DFT results

initially bare Cu(110), then modified (added S: 8.4 per nm²), recoil ejection of S from the surface, kick along the outward normal to the S atom, which has 4 S-Cu bonds to the surface and is outermost, 0.72 nm² cell at 0 K, one trajectory after a recoil of 6.292 eV by r2SCAN molecular dynamics → spin moment inside the atomic spheres of the sulfur at 8.74 fs 0.00 Bohr magnetons, spin moment inside the atomic spheres of the sulfur at 18.4 fs 0.00 Bohr magnetons, spin moment inside the atomic spheres of the sulfur at 27.53 fs 0.49 Bohr magnetons, spin moment inside the atomic spheres of the sulfur at 40.1 fs 0.66 Bohr magnetons, spin moment inside the atomic spheres of the sulfur at 54.72 fs 0.77 Bohr magnetons, spin moment inside the atomic spheres of the sulfur at 75.26 fs 0.87 Bohr magnetons